Simulation summary

Compound, Symmetry, Functional, Average volume per atom [A^3/atom]
Y2Mn2O5, C2/m, r²SCAN+U, 15